trigonal In$_{2}$Ga$_{3}$AlSb$_{6}$ (P3m1, trigonal), neutral point defect V$_{In}$ (site 1 of 2), 36 atoms/cell by PBEsol+D3 (remark: doubtful: the moment doesn't fit the electron count, so bands are partly filled on this k-mesh) -> total spin moment per cell 0.526 Bohr magnetons, max. atomic spin moment m$_{s}$ 0.047 Bohr magnetons
monoclinic BiSb$_{3}$Se$_{2}$Te$_{4}$ (Cm, monoclinic), point defect Ge$_{Sb}$ (site 3 of 3), 1/9 substitution by PBE+D3(BJ) (remark: doubtful) -> total spin moment per cell 0.344 Bohr magnetons, max. atomic spin moment m$_{s}$ 0.023 Bohr magnetons
willemite-II Si$_{3}$N$_{4}$, point defect C$_{N}$, 1/16 substitution by RPBE -> total spin moment per cell 1 Bohr magnetons, max. atomic spin moment m$_{s}$ 0.641 Bohr magnetons
trigonal ordered W$_{0.5}$Mo$_{0.5}$Se$_{1.5}$Te$_{0.5}$ (P3m1, trigonal), neutral point defect V$_{W}$, 24 atoms/cell by rev-vdW-DF2 (remark: doubtful) -> total spin moment per cell 0.308 Bohr magnetons, max. atomic spin moment m$_{s}$ 0.046 Bohr magnetons
orthorhombic MgZnSiO$_{4}$ (I2$_{1}$2$_{1}$2$_{1}$, orthorhombic), neutral point defect V$_{Si}$, 28 atoms/cell by PBE+D3 -> total spin moment per cell 4 Bohr magnetons, max. atomic spin moment m$_{s}$ 0.809 Bohr magnetons
monoclinic ordered Sn$_{1.5}$Ge$_{1.5}$N$_{4}$ (Pm, monoclinic), neutral point defect V$_{Sn}$ (site 1 of 3), 28 atoms/cell by DFT (LDA) -> total spin moment per cell 4 Bohr magnetons, max. atomic spin moment m$_{s}$ 0.776 Bohr magnetons
rhombohedral ordered Ga$_{0.5}$Al$_{1.5}$O$_{3}$ (R3, rhombohedral), neutral point defect V$_{Al}$ (site 3 of 3), 40 atoms/cell by DFT (LDA) -> total spin moment per cell 3 Bohr magnetons, max. atomic spin moment m$_{s}$ 0.330 Bohr magnetons
phenacite-type Ge$_{3}$N$_{4}$, neutral point defect N$_{i}$, 42 atoms/cell by AM05 -> total spin moment per cell 1 Bohr magnetons, max. atomic spin moment m$_{s}$ 0.767 Bohr magnetons